DFT results

the reactant complex of the gas-phase reaction Ru(C6H6) + Si(OH)(NH2)3 → RuH(OSi(NH2)3)(C6H6), triplet; second reactant: a molecular model of a silanol on nitride; surface modeled: silicon nitride / PW6B95-D3(BJ)//ωB97X-D3(BJ) (ωB97X-V for some structures) (remark: not checked against measurements) / enthalpy at 298 K relative to the separated reactants: -111.1 kJ/mol
gaseous CFCl2I, name: dichlorofluoroiodomethane / binary-encounter-Bethe (BEB) theory on Hartree-Fock orbitals with an ωB97M-V threshold (remark: not checked against measurements) / total electron-impact ionization cross section at 10 eV: 0.00469 Å² / total electron-impact ionization cross section at 12 eV: 0.587 Å² / total electron-impact ionization cross section at 15 eV: 2.14 Å² / total electron-impact ionization cross section at 20 eV: 5.03 Å² / total electron-impact ionization cross section at 30 eV: 9.05 Å² / total electron-impact ionization cross section at 50 eV: 12.3 Å²
TiO2(101) (anatase, initially bare) after HCl adsorption to a surface coverage of 1.7 per square nanometer, removal of one surface atom as H2O(g), 1.16 nm² surface cell / RPBE//r²SCAN+rVV10 (remark: not checked against measurements; an upper bound) / removal energy (at the easiest site found, with any ligands taken from the surface): 1.06 eV
α-Al2O3(0001)-supported Al_2 cluster (bare support), lowest-energy geometry found, no chemical reaction with the support / HSE06+D3(BJ)//r²SCAN+rVV10 (remark: the same calculation in r2SCAN+rVV10 missed its lab check) / binding energy per atom against isolated adatoms (positive if bound): 0.08 eV / energy to detach one atom as an isolated adatom: 0.16 eV / binding energy per atom against free atoms (positive if bound): 2.79 eV
H-covered 4H-SiC(000-1) with bilayer steps, reaction NH2(g) + H* → NH3(g) (abstraction by a radical) at a surface Si atom at a step's edge, 2.62 nm² cell / RPBE//r²SCAN+rVV10 (remark: r2SCAN+rVV10 missed its lab check on barriers; no saddle was found) / overall barrier (largest rise from any state to a later one, desorption included): 0.00 eV
HexSH adsorbed on hydroxylated monoclinic HfO2(-111), with 2.3 terminal OH and 2.3 bridging OH per nm², non-dissociative adsorption, θ = 0.76 nm⁻² / rev-vdW-DF2//r²SCAN+rVV10 (remark: not checked against measurements) / adsorption energy (negative if bound): -1.18 eV
amorphous In-Ga-Zn-O (In:Ga:Zn = 10:1:1), O atom (bonded to 4 In; 2.82 Å from the defect) at interstitial H (charge -1; as H on metal; nearest metals In at 1.9 Å, In at 2.3 Å, In at 2.9 Å, Ga at 3.1 Å and Ga at 3.4 Å) / LAK on r²SCAN geometries (remark: such values missed their lab check; a learned potential made the glass; usually not the lowest form at this charge) / quadrupole coupling C_Q of ¹⁷O: 2.10 MHz
InGaZnO4 (IGZO) in P2/m, F_i-Al_Ga, Ga and Zn ordered in rows, charge 0, spin 1/2, about C1 symmetry, nucleus: In with 6 O at 2.14 to 2.25 Å, 4.94 Å from the atom with the most spin / r²SCAN on HSE06 geometries (remark: the sign means little, as η is near 1) / quadrupole coupling eQVzz/h of ¹¹⁵In: -161 MHz
otherwise H-covered Si(001) with a (2×1) reconstruction, reaction SiH2Cl2(g) → SiH2Cl* + Cl* (dissociative adsorption) at the two atoms of one dimer (bare Si and bare Si), 2.36 nm² surface cell / transition-state theory on rev-vdW-DF2//r²SCAN+rVV10 (remark: r2SCAN+rVV10 missed its lab check on barriers) / log10 of the rate of crossing the barrier in s⁻¹ (from the gas at 1 Torr, per free site, 400 °C): 3.0 / log10 of the rate of crossing the barrier in s⁻¹ (from the gas at 1 Torr, per free site, 600 °C): 2.7 / log10 of the rate of crossing the barrier in s⁻¹ (from the gas at 1 Torr, per free site, 800 °C): 2.5 / log10 of the rate of crossing the barrier in s⁻¹ (from the gas at 1 Torr, per free site, 1000 °C): 2.4 / log10 of the rate constant of crossing the barrier in s⁻¹ (from the adsorbed state, 400 °C): 11.3 / log10 of the rate constant of crossing the barrier in s⁻¹ (from the adsorbed state, 600 °C): 11.4
IrF6* + B* → IrF5* + BF* on Ir(211) / r²SCAN+rVV10//rev-vdW-DF2 (remark: the same calculation in rev-vdW-DF2 missed its lab check) / activation barrier from the separately adsorbed reactants: 1.04 eV
zinc-blende GaAs in F-43m, interstitial Ti, in the lowest form on its migration path / HSE06 (remark: the same calculation in r2SCAN missed its lab check) / relaxation volume (charge +2, Fermi level at the valence band top): 15.9 Å³ / relaxation volume (charge +2, Fermi level at the conduction band bottom): 53.4 Å³
hydrogenated amorphous silicon, with 10% H (modelled as H12Si108), reaction Si-H + HF → Si-F + H2 of one molecule with one Si-H bond, at one 1.5 Å bond picked for a low product, with the attacked Si bonded to 1 H and 3 Si, and the leaving H to 1 Si / r²SCAN on r²SCAN+rVV10 geometries (remark: the same calculation in r2SCAN+rVV10 missed its lab check on reaction energies; a learned potential made the glass; some cells of the glass have a lower form) / reaction energy (from the free gas and the empty glass, with the by-product removed to the gas, negative if favourable): -1.12 eV
amorphous SiO2 dried to 1.4 free OH per nm², with strained Si atoms exposed, reaction [C6H5N]H* + MoO2Cl2 → [C6H5N]MoO2Cl* + HCl at a full inhibitor layer of aniline (bound by aniline → C6H6N* + H*; 1.4 per nm²), less one molecule per cell,, 1.45 nm² supercell / r²SCAN+rVV10 (remark: one patch of a glass that a learned potential made; the slab has a lower form) / Bader charge of the reacting N atom at the transition state: -1.65 e / Bader charge of the reacting H atom at the transition state: 0.41 e / Bader charge of the reacting Mo atom at the transition state: 2.51 e / Bader charge of the reacting Cl atom at the transition state: -0.53 e
the reaction SiH4* → SiH3* + H* on Ni-terminated δ-Ni2Si(100) (axes b < a < c) / rev-vdW-DF2 (remark: this method missed its lab check) / activation barrier from the adsorbed reactant: 0.10 eV / energy of the transition state relative to the gas-phase reactant: -1.60 eV
clean ruthenium (0001) surface, tetrakis(dimethylamido)hafnium adsorbed on a full inhibitor layer of aniline (bound by aniline → C6H6N* + ½ H2; 1.9 per nm²), less one molecule per cell,, 1.57 nm² supercell / transition-state theory on rev-vdW-DF2//r²SCAN+rVV10 (remark: not checked against measurements; with estimated vibrations) / Arrhenius activation energy of molecular desorption (250 °C): 2.40 eV / log10 of the rate constant of molecular desorption in s⁻¹ (150 °C): -5.1 / log10 of the rate constant of molecular desorption in s⁻¹ (250 °C): 0.4 / log10 of the rate constant of molecular desorption in s⁻¹ (350 °C): 4.1
In dangling bond with two P and one O back bonds near the interface between Al2O3 and In-terminated InP(001), 0.5 Å into the InP from interface 1, the upper cation-terminated (001) face of InP against Al2O3, total charge 0, reaction: In• + H2 → In-H + H / HSE06 + transition-state theory with a kT/h prefactor (remark: one path at one site in one model; the released atom ends up bonded, not free; not checked against measurements) / log10 of the zero-point-corrected forward rate per second (at 125 °C): -1.2 / log10 of the zero-point-corrected forward rate per second (at 400 °C): 4.8
bare Mo(110), C atom (bonded to H, 2 C and Ru, and to Mo of the surface; C-C 1.42 to 1.51 Å, C-Ru 2.23 Å, C-surface Mo 2.19 Å) of intact adsorbed (benzene)(1,3-cyclohexadiene)ruthenium, coverage 0.89 per nm² / r²SCAN+rVV10 (remark: partly dissociated, with a bond stretched by over 18%) / bond length C-H: 1.16 Å / height above the adsorbate-free surface's top heavy atom: 2.3 Å
monoclinic gallium(III) oxide, Li_Ga-Li_Ga, global-minimum configuration found for each charge state / HSE06 (remark: the pair may not be bound; the supercell may bias an open shell's anisotropy; not checked against measurements) / lowest principal value of the elastic dipole (positive if it expands the crystal) (charge -3, Fermi level at the valence band top): 5.5 eV / middle principal value of the elastic dipole (positive if it expands the crystal) (charge -3, Fermi level at the valence band top): 6.5 eV / highest principal value of the elastic dipole (positive if it expands the crystal) (charge -3, Fermi level at the valence band top): 7.4 eV
asymmetric 21.8° grain boundary (1 -5 3)/(1 -17 5) (Σ21) in CsCl-type RuAl / r2SCAN (remark: a lower structure may exist) / excess volume per area: 0.34 Å / shortest Al-Al distance: 2.43 Å / shortest Al-Ru distance: 2.35 Å / shortest Ru-Ru distance: 2.44 Å
non-crystalline In-Zn oxide of metal composition In:Zn = 1:3, O atom (neighbours Zn at 1.93 Å (which has 4 O), Zn at 2.02 Å (4 O), Zn at 2.04 Å (4 O), Zn at 2.20 Å (4 O); H at 2.30 Å; 2.3 Å from the defect) with the most spin in its sphere at an O vacancy holding two H (charge +1; as two H on metals; the missing O was bonded to 4 Zn; nearest metals Zn at 1.7 Å, Zn at 2.0 Å, Zn at 2.5 Å, Zn at 3.2 Å and Zn at 3.5 Å) / r2SCAN (remark: a learned potential made the glass; the structure isn't a minimum in HSE06; this form is never the stable one in HSE06) / net s spin on the atom (in its PAW sphere): 0.005 electrons / net p spin on the atom (in its PAW sphere): 0.182 electrons
two-atom system of uncharged Mn and Pt in free space, lowest state found, a positive value means Pt is the positive end of the dipole / scalar-relativistic r²SCAN / dipole moment (0.7 Å apart): -1.98 D / dipole moment (0.8 Å apart): -1.82 D / dipole moment (0.9 Å apart): -1.79 D / dipole moment (1 Å apart): -1.71 D / dipole moment (1.1 Å apart): -1.42 D / dipole moment (1.2 Å apart): 0.85 D
the reaction Si(CH3)2(OH)* → Si(CH3)(OH)* + CH3* on W(110) / harmonic transition-state theory on RPBE//rev-vdW-DF2 / log10 of the forward rate constant in s⁻¹ (200 °C): 6.6 / log10 of the forward rate constant in s⁻¹ (300 °C): 7.7 / log10 of the forward rate constant in s⁻¹ (400 °C): 8.5 / log10 of the backward rate constant in s⁻¹ (300 °C, per site at unit coverages): 4.3
boron-doped diamond (Fd-3m, 1.56% of C sites substituted, 2.8×10²¹ cm⁻³), periodically repeated neutral dopants, lattice constants fixed at the undoped r2SCAN values, no SOC / LAK on r²SCAN geometries (remark: not checked against measurements) / number of free holes per dopant: 1
the gas-phase dissociative ionization e⁻ + SnMe(NMe2)3 → Sn(NMe2)3⁺ + CH3 + 2 e⁻ / ωB97M-V//ωB97X-D3(BJ) (remark: not checked against measurements) / thermochemical threshold energy at 0 K: 9.00 eV